We ran r²SCAN on the iron nickel arsenide Fe2Ni8As [C2/m, No. 12] and found that its site moments (Fe) is 3.09 μB.